Computed values

Within PBEsol, Ti2WMoCo8 (P3m1) is found to have a density of states within about 0.4 eV of the Fermi level of 1.428 states/eV per atom, a spin polarisation near the Fermi level of -12.18 % and a largest spin moment on one atom of 0.791 μB.
Within PBEsol, BS₂SeY₄ (Imma, #74) (Imma-type order, 46% pairs of dissimilar atoms) is found to have a density of states within about 0.4 eV of the Fermi level of 0.315 states/eV per atom and an energy relative to the Cmmm order of 42.92 meV/atom.
Fe₈MnPd₄Pt₃ (P4mm, #99) was studied in TM, where its density of states within about 0.4 eV of the Fermi level equals 0.699 states/eV per atom, its spin polarisation near the Fermi level equals -29.52 % and its largest spin moment on one atom equals 3.121 μB.
O₄SrV₂ (Cmcm, #63) was studied in r2SCAN, where its density of states within about 0.4 eV of the Fermi level equals 0.314 states/eV per atom, its spin polarisation near the Fermi level equals 99.45 %, its shear modulus (Hill average) equals 93.90 GPa, its Young's modulus (Hill average) equals 239.9 GPa, its largest spin moment on one atom equals 1.612 μB and its Poisson's ratio (Hill average) equals 0.277.
Within r2SCAN+D3(BJ), Hf2ZrNbS8 (P3m1) (+1.6% uniaxial strain along [1-100]) is found to have a density of states within about 0.4 eV of the Fermi level of 0.215 states/eV per atom, an energy relative to the unstrained cell of 2.364 meV/atom and a uniaxial stress, positive in tension of 2.275 GPa.
Within HSE06, CGe₁₂Sn₃ (P3m1, #156) is found to have a density of states within about 0.4 eV of the Fermi level of 0.074 states/eV per atom.
epsilon-AuSn₂ was studied in r2SCAN, where its density of states within about 0.4 eV of the Fermi level equals 0.334 states/eV per atom.
Within rMS-RPBEl, Ag₃AuCaIn₂Mg (R3m, #160) (R3m-type order, 17% pairs of dissimilar atoms) is found to have a density of states within about 0.4 eV of the Fermi level of 0.309 states/eV per atom.
Within r2SCAN-L, AuCuRu₄Sc₆ (I4/mmm, #139) (shear strain of +4.5% between the [100] and [001] directions) is found to have a density of states within about 0.4 eV of the Fermi level of 0.496 states/eV per atom.
Within r2SCAN, BaPd4O8 (R-3m) (remark: doubtful: a missing or small moment may come from starting with too little spin, or none) is found to have a density of states within about 0.4 eV of the Fermi level of 0.812 states/eV per atom.
Within HSE06, HfSi₃Ti₂ (C2/c, #15) is found to have a density of states within about 0.4 eV of the Fermi level of 0.304 states/eV per atom.
Nb8Co4SnSb3 (Cm) (-3.6% biaxial strain in the (100) plane, other dimensions held) was studied in LDA, where its density of states within about 0.4 eV of the Fermi level equals 0.877 states/eV per atom.
Au₈Pt₃ (C2/m, #12) was studied in LDA, where its density of states within about 0.4 eV of the Fermi level equals 0.374 states/eV per atom.
Fe₃MnNi₈ (Fmmm, #69) was studied in EV93, where its density of states within about 0.4 eV of the Fermi level equals 0.861 states/eV per atom, its spin polarisation near the Fermi level equals -45.14 % and its largest spin moment on one atom equals 3.132 μB.
Within LDA, Ba2ScBiNb2O9 (Cmmm) is found to have a density of states within about 0.4 eV of the Fermi level of 0.400 states/eV per atom.
Within r2SCAN, GaIn₅Te₈ (I4̄, #82) (under uniaxial strain of -3% in the [001] direction) is found to have a density of states within about 0.4 eV of the Fermi level of 0.287 states/eV per atom, an energy relative to the unstrained cell of 2.991 meV/atom and a uniaxial stress, positive in tension of -1.006 GPa.
HgPt₄Zn₃Zr₈ (Immm, #71) (+1.5% biaxial strain parallel to (001)) was studied in PBEsol, where its density of states within about 0.4 eV of the Fermi level equals 0.921 states/eV per atom, its energy relative to the unstrained cell equals 2.114 meV/atom and its mean in-plane stress, positive in tension equals 1.496 GPa.
AgPSe (Pnma, #62) (+1.6% biaxial strain parallel to (001)) was studied in PBEsol, where its density of states within about 0.4 eV of the Fermi level equals 0.188 states/eV per atom, its energy relative to the unstrained cell equals 2.229 meV/atom and its mean in-plane stress, positive in tension equals 1.022 GPa.
AsSc₃Te₅Y₃ (Cm, #8) was studied in HSE06, where its density of states within about 0.4 eV of the Fermi level equals 0.390 states/eV per atom.
MgPt₄ZnZr₂ (R3m, #160) (R3m-type order, 50% pairs of dissimilar atoms) was studied in PBEsol, where its density of states within about 0.4 eV of the Fermi level equals 0.522 states/eV per atom and its energy relative to the R-3m order with 100% unlike pairs equals 60.11 meV/atom.
In₂Ru (I4/mcm, #140) (cell parameters taken from RuSn₂) was studied in HSE06, where its density of states within about 0.4 eV of the Fermi level equals 0.384 states/eV per atom, its shear modulus (Hill average) equals 68.96 GPa, its Young's modulus (Hill average) equals 154.4 GPa, its elastic constant C11 equals 132.9 GPa, its elastic constant C12 equals 66.62 GPa and its elastic constant C13 equals 7.71 GPa.
Within PBEsol, CrAu2Ni (I-4m2) (-1.2% uniaxial strain along [110]) is found to have a density of states within about 0.4 eV of the Fermi level of 0.886 states/eV per atom, a largest spin moment on one atom of 3.138 μB, an energy relative to the unstrained cell of 1.520 meV/atom and a uniaxial stress, positive in tension of -2.768 GPa.
Within SCAN+rVV10, Nb₂Se₅ (C2/m, #12) is found to have a density of states within about 0.4 eV of the Fermi level of 0.357 states/eV per atom.
Al₄MnRh₂ (P4/mmm, #123) (cell parameters taken from MnRh₂Cd₄) was studied in BLYP, where its density of states within about 0.4 eV of the Fermi level equals 0.563 states/eV per atom and its largest spin moment on one atom equals 3.235 μB.